Computed values

monoclinic Cu2HfSSe2 in C2/m, (001) surface, slab thickness = 13.3 Å
functional: HISS
electron affinity: 3.50 eV

clinopyroxene NaFeGe2O6, (001) surface, slab thickness = 10.5 Å
functional: MACE-MPA-0 (machine-learned potential)
remark: not the ground state
surface energy: 0.97 J m-2

monoclinic Tl2ZrBr6 in C2/m, (110) surface, slab thickness = 11.9 Å
functional: DFT-LDA
remark: doubtful: the cells may differ in a second way, such as a distortion that only some of them made, so their differences needn't come from the stated change
theoretical band gap: 2.40 eV

monoclinic ZrS3 in P2_1/m
functional: rev-vdW-DF2
electron band mass: 0.78 m_e

Sb6STe8, neutral Te-site vacancy (site 2 of 3) in a sheet, supercell size: 30 atoms
functional: DFT-LDA
remark: doubtful
electron affinity: 4.60 eV

W2TiSi2C5 in P3m1, neutral Si vacancy (site 1 of 2), 40-atom cell, from the pure elements
functional: HSE06 hybrid DFT
remark: doubtful: it includes the strain energy of another functional's geometry
E_f: 4.67 eV

tetragonal Pd12AgSn3 in P4/mmm, neutral Pd-site vacancy (site 5 of 5), 32-atom supercell, referenced to the pure elements
functional: r2SCAN meta-GGA
E_f: 1.04 eV

MgAu14Al in P4/mmm, neutral Mg-on-Au antisite (site 4 of 5), 32-atom cell, from the pure elements
functional: DFT (PBEsol)
E_f: -0.85 eV

tetragonal Sc4SiSe3 in I4/mmm, neutral Si antisite on the Se site (site 2 of 2), supercell size: 32 atoms
functional: r2SCAN meta-GGA
mean radial displacement of the defect's first coordination shell (positive outward): -0.080 Å
largest displacement magnitude among host-lattice atoms: 0.100 Å

hexagonal Ni3ZnSi2 in P6/mmm
functional: HSE06 hybrid DFT
electronic density of states near the Fermi level (within about 0.4 eV): 0.320 states/eV per atom

monoclinic Ni2AgSb4 in C2/m
functional: PBEsol+DMFT
long-time d-shell moment in the paramagnet (maximum over sites): 0.000 μB
instantaneous d-shell moment (maximum over sites): 0.954 μB
QP mass enhancement: 1.081

orthorhombic MgAg2TeSe4 in Imma, neutral Mg-site vacancy, 32-atom supercell, referenced to the pure elements
functional: PET-OMAD-S (machine-learned potential)
E_f: 3.02 eV

trigonal HfV3In2C2 in P3m1, (11-20) surface, slab thickness = 4.6 Å
functional: DFT (PBEsol)
WF: 3.93 eV

C15 YbNi2, neutral Yb-site vacancy, supercell size: 24 atoms
functional: SCAN+rVV10
remark: 4f moments left out
DOS spin polarization near EF: -14.86 %
cell spin magnetic moment: 2.398 μB
maximum atom-resolved spin moment: 0.221 μB

tetragonal CaYSe2F in P4/nmm, (100) surface, slab thickness = 5.9 Å
functional: HSE06 hybrid DFT
remark: doubtful: the cell's symmetry or starting geometry may have kept it from a lower structure
theoretical band gap: 0.32 eV

Zr3S5Te in P31m, sheet, 1 layer
functional: rVV10
ionisation energy: 6.04 eV

tetragonal Au5Ag4Ge in P4/mmm
functional: r²SCAN+SOC
electronic density of states near the Fermi level (within about 0.2 eV): 0.310 states/eV per atom

Sn7Ge2Si7 in P2, neutral Sn-on-Ge antisite, 32-atom cell
functional: OFR2
electronic density of states near the Fermi level (within about 0.4 eV): 0.044 states/eV per atom

orthorhombic BaCaCdSb2 in Cmc2_1, (100) surface, slab thickness = 9.4 Å
functional: r2SCAN meta-GGA
ionisation energy: 3.87 eV

cubic NaIn2GaF6 in Fm-3m, neutral Li interstitial, 40-atom supercell, referenced to the pure elements
functional: r²SCAN+SOC
remark: doubtful: this method may have relaxed the cell to another structure than the given one
E_f: 0.27 eV

monoclinic Ge11Si in C2, As atom occupying a Ge lattice site (site 1 of 6), 1-in-44 replacement
functional: r²SCAN+SOC
remark: doubtful: it includes the strain energy of another functional's geometry
substitution energy: 0.47 eV

orthorhombic IrCoZn6 in Pmm2
functional: v2-sregTM
electronic density of states near the Fermi level (within about 0.4 eV): 0.436 states/eV per atom

trigonal Zn3S2Se in P31m, (10-10) surface, slab thickness = 17.3 Å
functional: DFT (PBEsol)
electron affinity: 3.78 eV

tetragonal CdF2 in P4_2/mnm, (110) surface, slab thickness = 10.8 Å
functional: WC
remark: doubtful: it includes the strain energy of another functional's geometry
surface energy: 0.41 J m-2

HfAg, (001) slab, thickness of about 13 Å, with substitution of the outermost Hf by Ti
functional: v2-sregTM
electronic density of states near the Fermi level (within about 0.2 eV): 0.598 states/eV per atom
DOS spin polarization near EF: 22.01 %
maximum atom-resolved spin moment: 1.082 μB

monoclinic Sn2Ge5C in Pm, neutral C self-interstitial, supercell size: 32 atoms
functional: DFT (PBEsol)
electronic density of states near the Fermi level (within about 0.4 eV): 0.203 states/eV per atom

CoAlSi in F-43m, neutral Al-on-Si antisite, 24-atom cell
functional: HISS
electronic density of states near the Fermi level (within about 0.4 eV): 0.438 states/eV per atom

tetragonal TaMo3Ru10Co2 in I4/mmm
functional: DFT (PBEsol)
volume: 13.5 Å³/atom

tetragonal Ti3CuZn2 in P4/mmm, (110) surface, slab thickness = 5.9 Å
functional: HSE03
electronic density of states near the Fermi level (within about 0.2 eV): 0.950 states/eV per atom

orthorhombic ordered W0.75Mo0.25C in Imm2, (100) surface, slab thickness = 7.2 Å
functional: WC
remark: doubtful
electronic density of states near the Fermi level (within about 0.2 eV): 0.370 states/eV per atom

rhombohedral Ag3Cu4 in R3
functional: SCAN+rVV10
remark: doubtful: it includes the strain energy of another functional's geometry
ΔEf: 0.11 eV atom⁻¹

tetragonal IrRhGe4 in I4_1/amd, (110) surface, slab thickness = 4.2 Å
functional: rVV10
WF: 4.78 eV